Computed values

At the PBEsol on r²SCAN+rVV10 geometries level, a free-standing (111) slab of monoclinic (P21/c) HfO2 with 6 cation layers (clean film with 2 Y on the Hf sublattice and 1 O vacancy per cell (A = 49 Å²), Y in the second-outermost cation layer) (remark: the same calculation in r2SCAN+rVV10 missed its lab check) shows a segregation energy from the film's middle (negative if favorable) of -0.553 eV per Y.
At the LDA on r²SCAN+rVV10 geometries level, a Pca2_1 ZrO2 (010) slab in vacuum (6 cation layers) (c as the polar axis, adsorbate-free 2×1 supercell of area 54 Å² containing 2 Y_Zr and 1 V_O, dopants in the first cation layer from the surface) (remark: the same calculation in r2SCAN+rVV10 missed its lab check; the doped film is only metastable with the dopants in the middle; includes a rearrangement of a face with the dopants in the middle) shows a segregation energy from the film's middle (negative if favorable) of 0.039 eV per Y.